Simulation summary

B-Ta$_{2}$O$_{5}$, (001)-oriented surface, 13.4 Å slab by r2SCAN (remark: doubtful: it includes the strain energy of another functional's geometry) → surface energy 1.78 J/m2
ZrMnPt$_{2}$ in I4/mmm, no. 139, (100)-oriented surface, 6.0 Å slab by PBEsol → surface energy 2.18 J/m2
YSc$_{2}$Pd$_{4}$In in R$\bar{3}$m, no. 166, (10$\bar{1}$0)-oriented surface, 4.0 Å slab by MS-PBEl (remark: doubtful: it includes the strain energy of another functional's geometry) → surface energy 1.29 J/m2
LaZnAs$_{2}$ in P4/nmm, no. 129, (100)-oriented surface, 6.1 Å slab by HSE06 (remark: doubtful: it includes the strain energy of another functional's geometry) → surface energy 0.71 J/m2
Ba2Pd6AlSb in R-3m, (11-20) surface, 13.7 Å film by r2SCAN (remark: doubtful: the cells may differ in a second way, such as a distortion that only some of them made, so their differences needn't come from the stated change) → surface energy 0.86 J/m2
Rh$_{5}$Ge$_{3}$ in Pbam, no. 55, (100)-oriented surface, 10.8 Å slab by r2SCAN → surface energy 1.57 J/m2
Ti$_{6}$CSb$_{2}$ in Fm$\bar{3}$m, no. 225, (111)-oriented surface, 4.8 Å slab by PBEsol → surface energy 1.56 J/m2
Ca$_{3}$PdGa$_{3}$Ge$_{2}$ in P$\bar{6}$2m, no. 189, (10$\bar{1}$0)-oriented surface, 6.0 Å slab by HSE06 (remark: doubtful: it includes the strain energy of another functional's geometry) → surface energy 1.07 J/m2
MoNi2Zn in P4/mmm, (110) surface, 5.6 Å film by PET-OMat-S (machine-learned potential) → surface energy 2.25 J/m2
YSc4N5 in C2/m, (100) surface, 18.6 Å film by rVV10 (remark: doubtful: it includes the strain energy of another functional's geometry) → surface energy 3.17 J/m2
PtNi$_{2}$Cu$_{3}$ in Cm, no. 8, (010)-oriented surface, 6.5 Å slab by vdW-DF-C09 (remark: doubtful: it includes the strain energy of another functional's geometry) → surface energy 2.74 J/m2
SrPtAuSn$_{2}$ in P4/nmm, no. 129, (100)-oriented surface, 9.4 Å slab by HSE06 (remark: doubtful: it includes the strain energy of another functional's geometry) → surface energy 0.79 J/m2
MgRh$_{2}$Si in Fm$\bar{3}$m, no. 225, (110)-oriented surface, 4.2 Å slab by LDA (remark: doubtful: it includes the strain energy of another functional's geometry) → surface energy 1.68 J/m2
HfZrAsP in P$\bar{6}$m2, no. 187, (11$\bar{2}$0)-oriented surface, 5.5 Å slab by r2SCAN → surface energy 1.74 J/m2
TaNb$_{2}$CrN$_{2}$ in P4/nmm, no. 129, (100)-oriented surface, 7.6 Å slab by PBEsol (remark: doubtful) → surface energy 2.93 J/m2
hexagonal Gd$_{2}$O$_{2}$S in P$\bar{3}$m1, no. 164, (11$\bar{2}$0)-oriented surface, 7.6 Å slab by r2SCAN → surface energy 1.23 J/m2
GeO$_{2}$ in C2/m, no. 12, (110)-oriented surface, 11.3 Å slab by HSE06 → surface energy 1.76 J/m2
Sc$_{5}$Pd$_{4}$Al in P4/mmm, no. 123, (110)-oriented surface, 4.6 Å slab by r2SCAN → surface energy 1.30 J/m2
Hf$_{4}$FeSi in P4/mcc, no. 124, (101)-oriented surface, 8.2 Å slab by mBEEF (remark: doubtful: it includes the strain energy of another functional's geometry) → surface energy 1.96 J/m2
Sc$_{6}$NiZn$_{5}$ in Cmmm, no. 65, (010)-oriented surface, 6.9 Å slab by PBEsol → surface energy 1.51 J/m2
In$_{2}$PSb in I$\bar{4}$2d, no. 122, (110)-oriented surface, 6.6 Å slab by r2SCAN → surface energy 0.59 J/m2
SrPd$_{2}$Ge$_{2}$ in I4/mmm, no. 139, (100)-oriented surface, 4.4 Å slab by r2SCAN+rVV10 (remark: doubtful: it includes the strain energy of another functional's geometry) → surface energy 1.12 J/m2
HfNH in F$\bar{4}$3m, no. 216, (110)-oriented surface, 8.7 Å slab by sX-LDA (remark: doubtful: it includes the strain energy of another functional's geometry) → surface energy 1.75 J/m2
BaPdIn in C2/m, no. 12, (110)-oriented surface, 8.8 Å slab by TM (remark: doubtful: it includes the strain energy of another functional's geometry) → surface energy 0.96 J/m2
HfAu5 in C2/m, (100) surface, 8.8 Å film by r2SCAN+SOC (remark: doubtful: it includes the strain energy of another functional's geometry) → surface energy 1.15 J/m2
V4Pd5 in I4/mmm, (001) surface, 3.7 Å film by r2SCAN → surface energy 1.94 J/m2
PbSn$_{2}$Te$_{3}$ in Immm, no. 71, (010)-oriented surface, 6.3 Å slab by PET-OMat-S (machine-learned potential) → surface energy 0.08 J/m2
La$_{3}$Ni$_{4}$Ga$_{2}$ in C2/m, no. 12, (010)-oriented surface, 4.2 Å slab by r2SCAN → surface energy 1.14 J/m2
V$_{3}$C in Pnma, no. 62, (010)-oriented surface, 9.8 Å slab by r2SCAN+rVV10 → surface energy 3.56 J/m2
Ni3AgAl4 in R3m, (11-20) surface, 5.4 Å film by PBEsol → surface energy 1.40 J/m2
BaMgGa$_{3}$ in I$\bar{4}$m2, no. 119, (100)-oriented surface, 9.0 Å slab by PBEsol → surface energy 0.84 J/m2
Fe$_{2}$Co$_{2}$Al in R$\bar{3}$m, no. 166, (0001)-oriented surface, 8.3 Å slab by MACE-MPA-0 (machine-learned potential) → surface energy 2.61 J/m2